Relaxed structures from a DFT study of Ga on Si's site at the Si core of the Lomer edge dislocation in SiC (F-43m)

They can include metastable forms and reference structures, such as a clean host or a free molecule. Learned potentials proposed many of the starting structures, and made any amorphous part.

The defect in the dipole's cell (C280GaSi279, net moment 1 μB), relaxed in r2SCAN:
560
Lattice="15.3561 -15.482 -1.5404 15.3562 15.482 1.5401 0 0 12.3218" pbc="T T T"
Si 15.317 -13.821 0
C 13.918 -12.654 0
C 16.972 -12.726 0.001
Si 15.747 -9.398 0.001
Si 18.825 -9.439 0.002
Si 12.738 -9.321 0.001
Si 9.729 -9.209 0.001
C 14.276 -8.266 0
C 17.311 -8.303 0
C 20.42 -8.333 -0.007
C 8.188 -8.198 0.001
C 11.271 -8.21 0.001
Si 6.649 -5.166 0
Si 9.726 -5.166 0
Si 12.735 -5.075 0
Si 15.731 -4.989 0
Si 18.818 -4.944 0
Si 21.965 -4.875 0
Si 25.122 -4.875 0
C 8.187 -4.183 0
C 5.178 -4.063 0
C 11.197 -4.063 0
C 14.164 -3.908 0
C 17.213 -3.858 0
C 20.337 -3.787 0
C 26.75 -3.788 0
C 23.544 -3.689 0
Si 7.037 -1.047 -0.002
Si 9.338 -1.048 -0.002
Si 4.174 -0.685 -0.002
Si 12.201 -0.685 -0.002
Si 1.126 -0.584 0.001
Si 15.249 -0.584 0.001
Si 18.353 -0.515 0
Si 28.734 -0.515 0
Si 21.549 -0.364 0
Si 25.538 -0.364 0
C 15.07 -14.907 1.541
Si 14.073 -11.565 1.541
Si 17.12 -11.63 1.541
C 18.744 -10.561 1.541
C 15.66 -10.491 1.541
C 12.676 -10.376 1.541
Si 8.188 -7.186 1.541
Si 11.273 -7.189 1.541
Si 14.287 -7.197 1.541
Si 17.323 -7.191 1.541
Si 20.429 -7.193 1.541
Si 23.544 -7.199 1.541
C 6.641 -6.18 1.541
C 9.734 -6.18 1.541
C 12.778 -6.12 1.541
C 15.786 -6.082 1.541
C 18.862 -6.068 1.541
C 21.987 -6.028 1.541
Si 8.188 -3.181 1.54
Si 5.25 -3.021 1.54
Si 11.125 -3.021 1.54
Si 14.04 -2.824 1.541
Si 17.094 -2.757 1.541
Si 20.254 -2.664 1.541
Si 26.833 -2.664 1.541
Si 23.544 -2.534 1.541
C 6.772 -2.055 1.539
C 9.603 -2.055 1.539
C 3.93 -1.763 1.541
C 12.445 -1.762 1.541
C 15.462 -1.671 1.541
C 18.557 -1.611 1.541
C 28.53 -1.611 1.541
C 21.77 -1.479 1.541
C 25.317 -1.479 1.541
Si 6.245 1.414 1.531
Si 10.13 1.414 1.532
Si 3.054 1.597 1.542
Si 13.321 1.597 1.542
Si 16.415 1.661 1.541
Si 19.437 1.757 1.541
Si 27.65 1.758 1.54
Si 22.255 2.085 1.54
Si 24.833 2.085 1.541
C 8.187 2.265 1.454
C 4.794 2.652 1.542
C 11.581 2.652 1.543
C 14.759 2.755 1.541
C 17.814 2.828 1.541
C 20.7 3.047 1.541
C 26.387 3.047 1.541
C 23.544 3.321 1.541
Si 6.603 5.969 1.55
Si 9.772 5.969 1.55
Si 12.907 6.042 1.542
Si 15.985 6.084 1.541
Si 18.994 6.161 1.541
Si 22.002 6.273 1.541
C 8.188 7.119 1.543
C 11.311 7.149 1.533
C 14.42 7.179 1.54
C 17.455 7.216 1.541
C 20.461 7.272 1.541
Si 18.996 10.407 1.541
Si 12.914 10.538 1.54
Si 16 10.492 1.541
C 14.519 11.624 1.54
C 17.567 11.574 1.541
Si 15.317 -13.821 3.081
C 13.918 -12.654 3.081
C 16.972 -12.726 3.08
Si 15.747 -9.398 3.08
Si 18.825 -9.439 3.079
Si 12.738 -9.321 3.081
Si 9.729 -9.209 3.081
C 14.276 -8.266 3.081
C 17.311 -8.303 3.081
C 20.42 -8.333 3.088
C 8.188 -8.197 3.081
C 11.271 -8.21 3.081
Si 6.649 -5.165 3.081
Si 9.726 -5.165 3.081
Si 12.735 -5.074 3.081
Si 15.731 -4.989 3.081
Si 18.818 -4.944 3.082
Si 21.965 -4.875 3.081
Si 25.122 -4.875 3.081
C 8.187 -4.181 3.081
C 5.178 -4.062 3.081
C 11.197 -4.062 3.081
C 14.164 -3.908 3.081
C 17.212 -3.858 3.081
C 20.337 -3.787 3.081
C 26.75 -3.788 3.081
C 23.544 -3.689 3.081
Si 7.04 -1.049 3.081
Si 9.335 -1.05 3.081
Si 4.18 -0.681 3.081
Si 12.195 -0.681 3.081
Si 1.128 -0.583 3.081
Si 15.247 -0.583 3.081
Si 18.353 -0.515 3.081
Si 28.735 -0.515 3.081
Si 21.549 -0.364 3.081
Si 25.538 -0.364 3.081
C 5.901 0.367 3.081
C 10.474 0.367 3.081
C 2.803 0.513 3.081
C 13.572 0.513 3.081
C 16.662 0.575 3.081
C 19.76 0.672 3.081
C 27.328 0.673 3.081
C 22.725 1.068 3.081
C 24.362 1.068 3.081
Ga 8.187 3.647 3.082
Si 4.904 3.777 3.081
Si 11.471 3.777 3.081
Si 14.611 3.852 3.081
Si 17.659 3.917 3.081
Si 20.609 4.098 3.081
Si 26.478 4.098 3.081
Si 23.544 4.286 3.081
C 6.504 4.856 3.081
C 9.871 4.856 3.081
C 12.987 4.921 3.081
C 16.072 4.991 3.081
C 19.055 5.106 3.081
C 22.014 5.267 3.081
C 25.074 5.268 3.081
Si 11.302 8.289 3.081
Si 14.408 8.291 3.081
Si 17.444 8.284 3.081
Si 20.458 8.293 3.081
C 12.869 9.414 3.081
C 15.945 9.4 3.081
C 18.954 9.362 3.081
C 9.745 9.454 3.081
Si 14.637 12.725 3.081
Si 17.691 12.658 3.081
C 16.269 13.811 3.081
C 15.068 -14.907 4.621
Si 14.075 -11.565 4.621
Si 17.126 -11.633 4.62
C 18.763 -10.561 4.62
C 15.666 -10.491 4.621
C 12.678 -10.376 4.621
Si 8.188 -7.186 4.621
Si 11.273 -7.189 4.621
Si 14.287 -7.198 4.621
Si 17.324 -7.191 4.621
Si 20.429 -7.193 4.623
Si 23.544 -7.201 4.618
C 6.64 -6.18 4.621
C 9.735 -6.18 4.621
C 12.778 -6.121 4.621
C 15.787 -6.082 4.621
C 18.863 -6.068 4.624
C 21.987 -6.03 4.622
Si 8.188 -3.181 4.622
Si 5.25 -3.021 4.622
Si 11.125 -3.021 4.622
Si 14.04 -2.824 4.621
Si 17.094 -2.757 4.621
Si 20.255 -2.664 4.621
Si 26.833 -2.664 4.621
Si 23.544 -2.534 4.621
C 6.772 -2.055 4.623
C 9.603 -2.055 4.623
C 3.93 -1.763 4.621
C 12.445 -1.762 4.621
C 15.463 -1.671 4.621
C 18.557 -1.611 4.621
C 28.53 -1.611 4.621
C 21.77 -1.479 4.621
C 25.317 -1.479 4.621
Si 6.245 1.414 4.63
Si 10.13 1.414 4.631
Si 3.054 1.597 4.62
Si 13.321 1.597 4.62
Si 16.415 1.661 4.621
Si 19.437 1.757 4.621
Si 27.65 1.758 4.621
Si 22.255 2.085 4.621
Si 24.833 2.085 4.621
C 4.794 2.652 4.619
C 11.581 2.652 4.619
C 14.759 2.755 4.621
C 17.814 2.828 4.621
C 20.701 3.046 4.621
C 26.387 3.047 4.621
C 23.544 3.321 4.621
Si 6.603 5.969 4.612
Si 9.772 5.969 4.612
Si 12.907 6.042 4.62
Si 15.985 6.084 4.621
Si 18.994 6.161 4.621
Si 22.002 6.273 4.621
C 8.188 7.119 4.619
C 11.311 7.149 4.629
C 14.421 7.179 4.622
C 17.455 7.216 4.621
C 20.461 7.272 4.621
Si 18.996 10.408 4.621
Si 12.914 10.538 4.622
Si 16 10.493 4.621
C 14.519 11.624 4.622
C 17.567 11.574 4.621
C 8.188 2.265 4.708
Si 15.315 -13.821 6.161
C 13.917 -12.653 6.161
C 16.97 -12.726 6.161
Si 15.749 -9.398 6.161
Si 18.83 -9.443 6.16
Si 12.739 -9.321 6.161
Si 9.73 -9.209 6.161
C 20.432 -8.35 6.16
C 14.278 -8.266 6.161
C 17.315 -8.305 6.161
C 8.188 -8.198 6.161
C 11.271 -8.21 6.161
Si 6.648 -5.166 6.162
Si 9.727 -5.166 6.162
Si 12.736 -5.075 6.162
Si 15.732 -4.99 6.162
Si 18.818 -4.944 6.162
Si 21.966 -4.875 6.161
Si 25.122 -4.875 6.161
C 8.187 -4.183 6.162
C 5.178 -4.063 6.162
C 11.197 -4.063 6.162
C 14.164 -3.908 6.161
C 17.213 -3.858 6.162
C 20.338 -3.788 6.162
C 26.749 -3.788 6.162
C 23.544 -3.689 6.162
Si 7.037 -1.047 6.164
Si 9.338 -1.048 6.164
Si 4.174 -0.685 6.163
Si 12.201 -0.685 6.163
Si 1.126 -0.583 6.161
Si 15.249 -0.583 6.161
Si 18.354 -0.515 6.161
Si 28.734 -0.515 6.161
Si 21.549 -0.363 6.161
Si 25.538 -0.364 6.161
C 5.885 0.36 6.167
C 10.49 0.36 6.168
C 2.799 0.512 6.161
C 13.576 0.512 6.161
C 16.663 0.575 6.161
C 19.76 0.673 6.161
C 27.328 0.673 6.161
C 22.725 1.068 6.161
C 24.362 1.068 6.161
Si 8.188 3.597 6.151
Si 4.91 3.758 6.157
Si 11.465 3.758 6.157
Si 14.606 3.849 6.16
Si 17.656 3.916 6.161
Si 20.608 4.098 6.161
Si 26.479 4.099 6.161
Si 23.544 4.286 6.161
C 6.598 4.786 6.154
C 9.777 4.786 6.154
C 12.968 4.921 6.16
C 16.065 4.991 6.161
C 19.053 5.106 6.161
C 22.013 5.267 6.161
C 25.075 5.268 6.161
Si 11.302 8.289 6.163
Si 14.407 8.29 6.162
Si 17.444 8.284 6.161
Si 20.458 8.293 6.161
C 12.868 9.414 6.164
C 15.944 9.399 6.162
C 18.953 9.361 6.161
C 9.744 9.452 6.162
Si 14.637 12.725 6.162
Si 17.691 12.658 6.161
C 16.269 13.811 6.161
C 15.068 -14.907 7.702
Si 14.075 -11.565 7.702
Si 17.125 -11.633 7.701
C 18.763 -10.561 7.701
C 15.666 -10.491 7.702
C 12.679 -10.376 7.702
Si 8.188 -7.186 7.702
Si 11.274 -7.19 7.702
Si 14.289 -7.198 7.701
Si 17.326 -7.193 7.701
Si 20.435 -7.201 7.701
Si 23.544 -7.202 7.701
C 6.64 -6.181 7.702
C 9.735 -6.181 7.702
C 12.779 -6.121 7.701
C 15.789 -6.084 7.701
C 18.867 -6.073 7.701
C 21.988 -6.032 7.701
Si 8.188 -3.182 7.703
Si 5.249 -3.022 7.702
Si 11.126 -3.022 7.702
Si 14.042 -2.825 7.702
Si 17.094 -2.757 7.701
Si 20.255 -2.664 7.701
Si 26.832 -2.664 7.702
Si 23.544 -2.534 7.701
C 6.771 -2.056 7.703
C 9.604 -2.056 7.703
C 3.927 -1.765 7.703
C 12.447 -1.765 7.703
C 15.463 -1.671 7.701
C 18.558 -1.61 7.702
C 28.53 -1.611 7.701
C 21.771 -1.478 7.702
C 25.317 -1.479 7.702
Si 6.223 1.424 7.701
Si 10.152 1.424 7.701
Si 3.047 1.595 7.701
Si 13.328 1.595 7.701
Si 16.416 1.661 7.701
Si 19.438 1.758 7.702
Si 27.65 1.758 7.701
Si 22.255 2.085 7.701
Si 24.833 2.085 7.702
C 8.187 2.391 7.705
C 4.781 2.654 7.701
C 11.594 2.654 7.701
C 14.761 2.756 7.702
C 17.814 2.829 7.702
C 20.701 3.047 7.702
C 26.387 3.047 7.701
C 23.544 3.321 7.702
Si 6.623 5.953 7.698
Si 9.752 5.953 7.698
Si 12.901 6.039 7.7
Si 15.982 6.083 7.701
Si 18.992 6.16 7.701
Si 22.002 6.273 7.701
C 8.188 7.115 7.7
C 11.299 7.132 7.701
C 14.416 7.177 7.701
C 17.453 7.215 7.701
C 20.46 7.272 7.701
Si 18.996 10.407 7.702
Si 12.913 10.537 7.703
Si 16 10.492 7.702
C 14.518 11.624 7.702
C 17.567 11.573 7.702
Si 15.315 -13.821 9.242
C 13.917 -12.653 9.242
C 16.97 -12.726 9.242
Si 15.749 -9.398 9.242
Si 18.83 -9.443 9.243
Si 12.739 -9.322 9.242
Si 9.73 -9.21 9.242
C 20.432 -8.35 9.242
C 14.278 -8.267 9.242
C 17.315 -8.305 9.242
C 8.188 -8.198 9.242
C 11.272 -8.21 9.242
Si 6.648 -5.167 9.242
Si 9.727 -5.167 9.242
Si 12.736 -5.076 9.242
Si 15.732 -4.99 9.241
Si 18.819 -4.945 9.24
Si 21.966 -4.875 9.242
Si 25.122 -4.875 9.242
C 8.187 -4.184 9.242
C 5.177 -4.064 9.242
C 11.198 -4.064 9.242
C 14.165 -3.91 9.242
C 17.213 -3.859 9.241
C 20.338 -3.788 9.241
C 26.749 -3.788 9.241
C 23.544 -3.689 9.241
Si 7.037 -1.046 9.242
Si 9.338 -1.046 9.242
Si 4.173 -0.684 9.242
Si 12.201 -0.684 9.242
Si 1.125 -0.584 9.242
Si 15.25 -0.584 9.242
Si 18.354 -0.515 9.242
Si 28.734 -0.515 9.242
Si 21.55 -0.363 9.242
Si 25.538 -0.364 9.242
C 5.894 0.369 9.242
C 10.481 0.369 9.242
C 2.799 0.512 9.242
C 13.576 0.513 9.242
C 16.663 0.576 9.242
C 19.76 0.673 9.242
C 27.328 0.673 9.242
C 22.725 1.068 9.242
C 24.362 1.068 9.242
Si 8.188 3.602 9.242
Si 4.907 3.759 9.242
Si 11.468 3.759 9.242
Si 14.606 3.849 9.242
Si 17.656 3.916 9.242
Si 20.608 4.098 9.242
Si 26.479 4.099 9.242
Si 23.544 4.286 9.242
C 6.598 4.786 9.242
C 9.777 4.786 9.242
C 12.968 4.921 9.242
C 16.065 4.991 9.242
C 19.053 5.106 9.242
C 22.013 5.268 9.242
C 25.075 5.268 9.242
Si 11.296 8.281 9.242
Si 14.405 8.288 9.242
Si 17.442 8.284 9.242
Si 20.457 8.292 9.242
C 9.743 9.45 9.242
C 12.864 9.409 9.242
C 15.942 9.398 9.242
C 18.952 9.36 9.242
Si 14.637 12.725 9.242
Si 17.689 12.657 9.242
C 16.268 13.811 9.242
C 15.068 -14.907 10.782
Si 14.075 -11.565 10.782
Si 17.126 -11.633 10.783
C 18.763 -10.561 10.783
C 15.666 -10.491 10.782
C 12.679 -10.376 10.782
Si 8.188 -7.186 10.782
Si 11.273 -7.19 10.782
Si 14.288 -7.198 10.782
Si 17.324 -7.191 10.782
Si 20.429 -7.193 10.78
Si 23.544 -7.201 10.785
C 6.64 -6.18 10.782
C 9.735 -6.18 10.782
C 12.778 -6.121 10.782
C 15.787 -6.083 10.782
C 18.863 -6.068 10.779
C 21.987 -6.03 10.781
Si 8.188 -3.182 10.781
Si 5.249 -3.022 10.781
Si 11.126 -3.022 10.781
Si 14.042 -2.825 10.781
Si 17.095 -2.758 10.782
Si 20.255 -2.664 10.782
Si 26.833 -2.664 10.782
Si 23.544 -2.534 10.782
C 6.771 -2.056 10.78
C 9.604 -2.056 10.78
C 3.927 -1.765 10.781
C 12.447 -1.765 10.781
C 15.463 -1.671 10.782
C 18.558 -1.611 10.782
C 28.53 -1.611 10.782
C 21.771 -1.479 10.782
C 25.317 -1.479 10.782
Si 6.223 1.424 10.783
Si 10.152 1.424 10.783
Si 3.047 1.595 10.783
Si 13.328 1.595 10.783
Si 16.416 1.661 10.782
Si 19.438 1.758 10.782
Si 27.65 1.758 10.782
Si 22.255 2.085 10.782
Si 24.833 2.085 10.782
C 8.188 2.391 10.779
C 4.781 2.654 10.783
C 11.594 2.654 10.783
C 14.761 2.756 10.782
C 17.814 2.829 10.782
C 20.701 3.047 10.782
C 26.387 3.047 10.782
C 23.544 3.321 10.782
Si 6.623 5.953 10.786
Si 9.752 5.953 10.786
Si 12.901 6.039 10.783
Si 15.982 6.083 10.782
Si 18.992 6.16 10.782
Si 22.002 6.273 10.782
C 8.188 7.115 10.783
C 11.299 7.132 10.783
C 14.416 7.177 10.782
C 17.453 7.215 10.782
C 20.46 7.272 10.782
Si 18.995 10.406 10.782
Si 12.913 10.537 10.781
Si 15.999 10.492 10.782
C 14.518 11.623 10.781
C 17.566 11.572 10.782
C 5.885 0.36 12.316
C 10.49 0.36 12.316
C 2.799 0.512 12.323
C 13.576 0.512 12.323
C 16.663 0.575 12.322
C 19.76 0.673 12.322
C 27.328 0.673 12.322
C 22.725 1.068 12.322
C 24.362 1.068 12.322
Si 8.187 3.597 12.333
Si 4.91 3.758 12.327
Si 11.465 3.758 12.327
Si 14.606 3.849 12.323
Si 17.656 3.916 12.323
Si 20.608 4.098 12.322
Si 26.479 4.099 12.322
Si 23.544 4.286 12.322
C 6.598 4.786 12.33
C 9.777 4.786 12.33
C 12.968 4.921 12.324
C 16.065 4.991 12.323
C 19.053 5.106 12.322
C 22.013 5.267 12.322
C 25.075 5.268 12.322
Si 11.302 8.289 12.321
Si 14.407 8.29 12.322
Si 17.443 8.284 12.322
Si 20.458 8.292 12.322
C 12.868 9.414 12.319
C 15.944 9.399 12.322
C 18.953 9.361 12.322
C 9.744 9.452 12.322
Si 14.637 12.724 12.322
Si 17.689 12.657 12.322
C 16.268 13.811 12.322
